First-principles data

ordered Ba0.5Sr0.5O2 [C2/m] by r²SCAN → B_0 56 GPa
Ta3Mn2 [P4/mmm] by r²SCAN → B_0 241 GPa